DFT (r2SCAN) gives a neutral Hf interstitial in rock-salt HfC [Fm-3m] (32-atom cell) a near-Fermi-level density of states (DOS, window half-width ≈ 0.4 eV) of 0.203 states/eV per atom.

DFT-PBE predicts that Si replacing N (SiN) (site 1 of 4) in Al5GaN4As2 [No. 156] (sublattice concentration 1/16) has a near-Fermi-level density of states (DOS, window half-width ≈ 0.4 eV) of 0.107 states/eV per atom.